DFT results

α-cristobalite SiO<sub>2</sub>(101) with a surface F concentration of 4.9 × 10¹⁴ atoms/cm², etch step (*O)3SiF + H2O(g) → (*O)2SiF(OH) + *OH (H2O breaking the Si-O back bond), supercell cross-section 1.63 nm² by r2SCAN+rVV10 -> length of the new Si-O bond in the product 1.63 Å, length of the new O-H bond in the product 0.97 Å
Si(110), with one H on each top Si atom, etch step (*Si)(*SiH)SiF2 + H2O(g) → (*SiH)SiF2(OH) + *SiH (H2O breaking the Si-Si back bond; once the site has reacted with 1 HF), 1.25 nm² cell by r2SCAN+rVV10 -> length of the new Si-O bond in the product 1.62 Å, length of the new Si-H bond in the product 1.49 Å